First-principles data

## Sr2MnCO3F5 in P21/c, monoclinic
r2SCAN+U results
average Bader volume of Sr: 16.7 Å^3
average Bader volume of Mn: 7.6 Å^3
average Bader volume of C: 3.2 Å^3
average Bader volume of O: 15.0 Å^3
average Bader volume of F: 14.4 Å^3

## WCrAlO6 in P-31c, trigonal
r2SCAN+U results
average Bader volume of Al: 3.1 Å^3
average Bader volume of Cr: 8.0 Å^3
average Bader volume of W: 8.4 Å^3
average Bader volume of O: 11.7 Å^3